DFT results

crystal, method, remark, result
Mo2C (010) (Pbcn)/ScBO3 (10-11) (R-3c), r2SCAN+rVV10, this method failed a lab check: work of separation, ideal work of separation 1.61 J/m^2
Immm LiC(101) on P63mc AlN(10-10), r2SCAN+rVV10, -, ideal work of separation 1.17 J/m^2; smallest cross-interface atomic separation 1.95 Å; potential step due to the interface dipole -1.04 eV
BaO (100) (Fm-3m)/BaF2 (111) (Fm-3m), r2SCAN+rVV10, -, ideal work of separation 0.481 J/m^2; smallest cross-interface atomic separation 2.69 Å; potential step due to the interface dipole -0.472 eV
"P4/mmm MnPt(110) on R-3m RbHoSe2(10-14), fit 2", r2SCAN+rVV10, this method failed a lab check: work of separation, ideal work of separation 1.15 J/m^2
In0.75Al0.1875Ga0.0625As0.75Sb0.25/Ga0.875Al0.125Sb heterojunction grown on GaSb(001), HSE06+SOC, -, ΔEc (Ga0.875Al0.125Sb relative to In0.75Al0.1875Ga0.0625As0.75Sb0.25) 0.691 eV; ΔEv (In0.75Al0.1875Ga0.0625As0.75Sb0.25 relative to Ga0.875Al0.125Sb) -0.406 eV; computed band gap of In0.75Al0.1875Ga0.0625As0.75Sb0.25 0.431 eV; computed band gap of Ga0.875Al0.125Sb 0.716 eV
ZrO2 (001) (tetragonal zirconia type)/Cu (111) interface, r2SCAN+rVV10, -, interface distance d_int 1.94 Å
Ge (100) (Fd-3m) on SrP (10-10) (P-62m), r2SCAN+rVV10 with HSE06 band edges, -, ΔEv (Ge relative to SrP) 0.526 eV; ΔEc (Ge relative to SrP) 0.0611 eV
Pd (110) (Fm-3m)/AgInTe2 (110) (I-42d), r2SCAN+rVV10, -, smallest cross-interface atomic separation 2.52 Å; potential step due to the interface dipole 0.228 eV
C2/c SrSiO3(10-1) on P-3m1 Ge2Sb2Te5(0001), r2SCAN+rVV10 with HSE06 band edges, -, ΔEv (SrSiO3 relative to Ge2Sb2Te5) -3.48 eV; ΔEc (SrSiO3 relative to Ge2Sb2Te5) 2.64 eV
Cu2SiSe3 (010) (Cc)/BaNb2O6 (010) (C222_1), r2SCAN+rVV10, -, ideal work of separation 0.893 J/m^2; smallest cross-interface atomic separation 1.66 Å; potential step due to the interface dipole 1.27 eV
FeB-type ZrGe, r2SCAN meta-GGA, -, cell volume per atom 18.8 Å³ per atom
MoB2 (01-12) (R-3m)/MgO (100) (Fm-3m), r2SCAN+rVV10, -, smallest cross-interface atomic separation 2.21 Å; potential step due to the interface dipole 1.50 eV